DFT results

At the rVV10 level, Cu2PS8Sb (space group C2, monoclinic) shows a calculated bandgap energy of 0.6 eV.